First-principles data

Within DFT-r2SCAN, In on Hf's site next to Mg on Hf's site in monoclinic HfO2 (space group P21/c) (in its lowest form at each charge) (remark: the pair may not be bound; not checked against measurements) is found to have a lowest principal value of the elastic dipole (positive if it expands the crystal) (charge -3, Fermi level at the valence band top) of 1.7 eV, a middle principal value of the elastic dipole (positive if it expands the crystal) (charge -3, Fermi level at the valence band top) of 5.1 eV and a highest principal value of the elastic dipole (positive if it expands the crystal) (charge -3, Fermi level at the valence band top) of 17.1 eV.

One impact of a neutral 25 eV H atom on NH2/NH-terminated amorphous Si3N4 after structural rearrangement (incident along the normal, aimed at a point 0.1 Å from the highest Si atom, on a line that passes 0.60 Å from H 0.7 Å above the top and 0.66 Å from N at the top, slab at 0 K) was studied in r²SCAN molecular dynamics (remark: one trajectory, not a mean; a learned potential made the glass), where its greatest depth of the H (below the host's highest atom, negative above it) equals 2.14 Å, its closest approach of the projectile to any H atom equals 0.67 Å, its closest approach of the projectile to any N atom equals 0.81 Å, its closest approach of the projectile to any Si atom equals 0.77 Å, its greatest recoil energy of any of the slab's Si atoms equals 1.62 eV and its greatest recoil energy of any of the slab's N atoms equals 0.93 eV.

Within DFT-r2SCAN, tetragonal P42/nmc HfO2 containing 12.5 Y atoms per 100 cation sites and 3.12 compensating vacancies per 100 O sites (dopants successively filling adjacent cation sheets normal to the polar phase's [010] direction) (relaxed lattice, Hf28Y4O62 simulation cell) (remark: the same calculation in r2SCAN+rVV10 missed its lab check; the tetragonal cell is distorted, and is tetragonal only on average) is found to have a mean static permittivity (at fixed strain) of 26.8, a lowest principal static permittivity (at fixed strain) of 22.6, a middle principal static permittivity (at fixed strain) of 26.5 and a highest principal static permittivity (at fixed strain) of 31.3.

Within DFT-r2SCAN, BAs (F-43m) with Se on 1.56% of the As sites (5.7×10²⁰ cm⁻³) (periodic array of neutral dopants, at the undoped r2SCAN lattice, no spin-orbit coupling) (remark: the same calculation in HSE06 missed its lab check) is found to have a calculated change in the band gap on doping (between the host-like band edges) of -0.026 eV.

Within DFT-PBEsol, perovskite BaZrO3:Sc,Ta (1 Sc_Zr + 1 Ta_Zr per 8 f.u.) (zero-stress geometry in P2/m, lowest-energy atomic arrangement found, axes chosen so that a_pc ≤ b_pc ≤ c_pc) (remark: the same calculation in PBEsol on the r2SCAN+rVV10 structure missed its lab check; its symmetry isn't settled) is found to have an optical permittivity along a of 4.96, an optical permittivity along b of 4.95 and an optical permittivity along c of 4.99.

Ge-Si bond oxidation by H2O2 + HCl in water (SiGe, cluster model GeH2(OH)-SiH3) (3 extra waters included explicitly, relative to the preassociated etchant at 1 M, multistep oxidation path) was studied in PBE0-D3(BJ)/SMD//B3LYP-D4 (remark: this method missed its lab check; no saddle was found, so a constrained structure stands in for it), where its Gibbs energy of the second transition state relative to the separated reactants (Ge-Si breaks, 25 °C) equals 77.9 kJ/mol.

A complex of C on the Si site and a vacancy on the Si sublattice in 4H-carborundum (hk configuration on Si sites, total magnetic moment 3 μ_B for q = -1 and 2 μ_B for q = -2) was studied in DD-r²SCAN (remark: the spin is unsure; the carrier changes its orbital on the way; such barriers missed their lab check, and real ones can be far lower), where its Marcus capture barrier (electron capture at charge -1) equals 0.27 eV.

Pt substituting for Ti in rutile titania (space group P42/mnm) (M_tot = 1 μ_B at q = +1, M_tot = 0 μ_B at q = 0) was studied in DD-r²SCAN (remark: depends on the cell's size), where its transition level above valence band (+1/0) equals 0.71 eV and its transition level below conduction band (+1/0) equals 2.76 eV.

An ordered monolayer of the alcohol C12H26O (R-OH → RO* + ½ H2, R = dodecyl) on Cu(100) (clean surface) (molecules packed at 5.26 per nm², 2 to a cell) was studied in rev-vdW-DF2 (remark: not checked against measurements), where its reaction energy per molecule (from the uncoated surface and the gas, negative if favourable) equals -1.36 eV, its reaction energy per area (from the uncoated surface and the gas, negative if favourable) equals -7.2 eV/nm² and its work function of the uncoated surface equals 4.82 eV.

The reaction Sr-O + H2 → Sr-H + H-O of one molecule with one Sr-O bond in amorphous SrTiO3 (at one 2.54 Å bond picked for a low transition state, with the attacked Sr bonded to 7 O, and the leaving O to 1 Ti and 3 Sr at angles of 100°, 104° and 146° to the bond) was studied in r²SCAN+rVV10 (remark: a learned potential made the glass; reducing the cations instead may be far more favourable; the attacked bond doesn't fully break), where its calculated gap of the cell at Γ (at the transition state) equals 3.66 eV and its calculated gap of the cell at Γ (in the product) equals 3.52 eV.

The etch step (*Ge)(*GeH)2GeBr + HBr(g) → (*GeH)2GeBr2 + *GeH (HBr breaking the Ge-Ge back bond) on H-covered Ge(110) with one adatom bound to each topmost Ge (in-plane cell area of 1.36 nm²) was studied in r²SCAN+rVV10, where its zero-point correction to the activation barrier (from the adsorbed state) equals -0.04 eV, its zero-point correction to the transition-state energy (relative to the separated reactants) equals -0.02 eV, its zero-point correction to the adsorption energy before reaction equals 0.03 eV and its zero-point correction to the reaction energy (from the separated reactants to the product) equals 0.05 eV.

polar orthorhombic (Pca21) ZrO2 with Zn on 3.12% of the cation sites and compensating vacancies on 1.56% of the O sites ((001) film, +2% epitaxial strain, one Zr31ZnO63 SQS supercell) was studied in r²SCAN+rVV10, where its mean Bader charge of Zn equals 1.36 e, its mean Bader charge of Zr equals 2.69 e and its mean Bader charge of O equals -1.34 e.

Within r²SCAN-D4//ωB97X-D3(BJ), the gas-phase dissociative ionization e⁻ + Mn(CF3)(CO)4 → Mn(CF3)(CO)3⁺ (rearranged) + CO + 2 e⁻ (remark: not checked against measurements; a ground state's spin is unsure) is found to have a thermochemical threshold energy at 0 K of 10.40 eV.

the dissociation of Ir(acac)2* into Ir(CH3C(O)CHC(CH2)O)(acac)* and H* on the Ir(100) surface (acac: acetylacetonate) was studied in rev-vdW-DF2 (remark: this method missed its lab check; the barrier may be far too high, as the path may not begin at the reactant's lowest pose), where its activation barrier from the adsorbed reactant equals 0.91 eV.

Within r²SCAN molecular dynamics, a lattice O atom given an initial recoil energy in indium gallium zinc oxide (layered structure with Ga/Zn ordering, lattice parameters b < a < c, bonded to 2 Ga and 2 Zn, 182-atom cell, 0 K, knock-on direction [-0.03 -1 -0.16], 44° away from the nearest bond direction, path passing 0.7 Å from the Ga atom 3.9 Å ahead) (remark: may be off, as a trajectory didn't conserve energy well) is found to have a farthest excursion of the struck atom (after a recoil of 15.7 eV) of 3.46 Å and a farthest excursion of the struck atom (after a recoil of 17.2 eV) of 4.98 Å.

Within LAK on r²SCAN geometries, an O atom (bonded to 2 In and 1 Zn; 3.55 Å from the defect) at interstitial H (charge -1; as a hydroxyl; nearest metals Zn at 2.5 Å, Zn at 2.6 Å, Ga at 2.6 Å, Zn at 2.7 Å and Zn at 3.0 Å) in amorphous multicomponent oxide with In, Ga and Zn cations in a mole ratio of 5:1:6 (remark: such values missed their lab check; a learned potential made the glass; it may ionize in a larger cell; metals trap two of the electrons, and in HSE06 such forms are almost never as stable as charge +1; includes a lasting rearrangement of the glass) is found to have a quadrupole coupling C_Q of ¹⁷O of 4.43 MHz.

A complex of a vacancy on the Al sublattice and the H interstitial in cubic aluminium arsenide (most favourable atomic arrangement for each defect charge) was studied in DFT-HSE06 (remark: not checked against measurements), where its transition level above valence band (-1/-2) equals 1.03 eV, its pressure coefficient of the transition level's height above the valence band (-1/-2) equals -11 meV/GPa and its pressure coefficient of the transition level's depth below the conduction band (-1/-2) equals -9 meV/GPa.

polar orthorhombic (Pca21) HfO2 with La on 6.25% of the cation sites and compensating vacancies on 1.56% of the O sites (ε = -3% (biaxial), (111) film, Hf30La2O63 SQS supercell, uniform P reversal, spacer and polar layers trading places) was studied in DFT-r2SCAN (remark: not checked against measurements), where its switching barrier equals 57.0 meV per formula unit, its energy of the reversed state relative to the start, with the dopants left in place equals 36.8 meV per formula unit and its spontaneous polarization (half the charge switched along c) equals 50.4 μC/cm².

The reaction Hf-O + NH3 → Hf-NH2 + H-O of one molecule with one Hf-O bond in amorphous La2Hf2O7 (at one 1.99 Å bond picked for a low product, with the attacked Hf bonded to 5 O, and the leaving O to 2 Hf and 2 La at angles of 95°, 124° and 127° to the bond) was studied in r²SCAN+rVV10 (remark: a learned potential made the glass; the attacked bond doesn't fully break), where its calculated gap of the cell at Γ (in the product) equals 4.08 eV.

Within transition-state theory on rev-vdW-DF2//r²SCAN+rVV10, the etch step (*Si)GeI3 + H2O(g) → *SiH + GeI3(OH)(g) (H2O breaking the last Ge-Si back bond) on H-covered Si(111) with one adatom bound to each topmost Si (in-plane cell area of 1.15 nm²) (remark: r2SCAN+rVV10 missed its lab check on barriers; a lower path may exist; a structure isn't fully relaxed) is found to have a log10 of the rate of crossing the barrier in s⁻¹ (from the gas at 1 Torr, per free site, 25 °C) of -28.3, a log10 of the rate of crossing the barrier in s⁻¹ (from the gas at 1 Torr, per free site, 250 °C) of -15.0, a log10 of the rate of crossing the barrier in s⁻¹ (from the gas at 1 Torr, per free site, 600 °C) of -7.8, a log10 of the rate constant of crossing the barrier in s⁻¹ (from the adsorbed state, 25 °C) of -23.2 and a log10 of the rate constant of crossing the barrier in s⁻¹ (from the adsorbed state, 250 °C) of -8.6.

CH2_ad on the RhAl(110) facet terminated by both Al and Rh and already bearing CH3 at a surface density of 7.9 nm⁻² (A = 1.01 nm²) was studied in rev-vdW-DF2 (remark: this method missed its lab check on clean surfaces), where its formation energy (against CH4(g) and H2(g)) equals 1.96 eV and its change in adsorption energy from the clean surface (positive if weaker) equals 0.68 eV.

The band of the skeletal bend at CH bonded to two C and Mg (the lower in wavenumber of 2 such; 2 modes per cell) at the reacting site after the step O-SiMe3* + MgCp2 → O-Mg(C5H5)* + Si(C5H5)Me3 (earlier: SiMe3(NMe2) binds at O-H and loses NMe2 as HNMe2) on hydroxylated (101) face of α-cristobalite SiO2 with 4.9 OH nm⁻² present as single silanols (simulation cell of 1.6 nm²) was studied in rev-vdW-DF2 (remark: such values missed their lab check in r2SCAN+rVV10; the product may have lower forms), where its harmonic wavenumber (intensity-weighted mean) equals 623 cm-1.

Within ωB97M-V//r²SCAN+rVV10, SiMe2(NMe2)2 adsorbed on bare GaAs(110) (molecular adsorption, coverage 0.74 nm⁻²) (remark: the same calculation in r2SCAN+rVV10 missed its lab check) is found to have an adsorption energy (negative if bound) of -1.28 eV.

Substitutional Y on the Ga site at a pure-edge threading dislocation (b = a) in gallium(III) nitride (space group P63mc) (Burgers vector 1/3⟨11-20⟩, line along [0001], glide plane (1-100), core structure: 8 ring, one defect per 10.4 Å of line) was studied in DFT-r2SCAN (remark: this method missed its lab check in Si; the clean core has a lower form, which was corrected for; the core shifts or is rebuilt, so it depends on the defects' spacing), where its binding energy to the dislocation (positive if they attract, charge 0) equals 3.14 eV.